Calculated properties

first transition state in the aqueous cleavage of the B-N bond of B(NH2)2-NHB(NH2)2 (a cluster model of boron nitride) by acid hydrolysis with H3O⁺, 3 further explicit waters, etchant at 1 mol/L, associative path; at this point: B-O forms
functional: ωB97M-V/SMD//B3LYP-D4
Wiberg index of the scissile B–N bond to the leaving group: 0.98
IAO atomic charge at the B centre: 0.78 e
IAO charge on the leaving N: -0.84 e
Wiberg index of the developing B···O bond: 0.32